Compound & System & Method & Ground-state spin multiplicity \\
\hline
gaseous VI2⁺ & cation of: vanadium diiodide & ωB97M-V//ωB97X-D3(BJ) & 3 \\